| compound | symmetry | system | theory | remark | result |
|---|---|---|---|---|---|
| cubic InN | - | $\mathrm{Pt_{In}}$ center, 1 in 27 | PBEsol | doubtful: the run may have ended in a false, metastable or unconverged electronic or spin state | cell spin magnetic moment 1 μB; maximum local spin moment 0.364 μB |
| YRuIn3 | Pm-3m | - | r2SCAN+SOC | - | average DOS within approximately ±0.4 eV of the Fermi level 0.409 states/eV per atom |
| monoclinic LaBa$_{3}$S$_{4}$ | P2/c, monoclinic | $\mathrm{Va_{Ba}}$ (q = 0) center (site 2 of 3), 32-atom cell, from the pure elements | r2SCAN+SOC | doubtful: it includes the strain energy of another functional's geometry | formation energy 2.3 eV |
| kotulskite (PdTe) | - | (10$\bar{1}$0) slab, 10.8 Å film | r2SCAN+rVV10 | - | WF 4.9 eV |
| trigonal ordered CdSe$_{0.625}$Te$_{0.375}$ | P3m1, trigonal | $\mathrm{Va_{Cd}}$ (q = 0) center (site 2 of 8), 48-atom cell, from the pure elements | PET-OMat-S (machine-learned potential) | - | formation energy 2.0 eV |
| Hf2Ta2NbC5 | I4/mmm | neutral Nb vacancy, 50-atom cell, from the pure elements | r²SCAN | - | formation energy 5.4 eV |
| Al3PAs2 | I-4m2 | (100) surface, 4.0 Å film | PBEsol | - | surface energy σ 0.7 J m-2 |
| rhombohedral Rh$_{2}$V$_{3}$Ta$_{3}$ | R32, rhombohedral | (10$\bar{1}$0) slab, 6.0 Å film | r²SCAN | - | ⟨d$_{NN}$⟩ 2.522 angstrom; height difference between the highest and lowest nuclei in the film 4.756 angstrom; shortest interatomic distance 2.419 angstrom |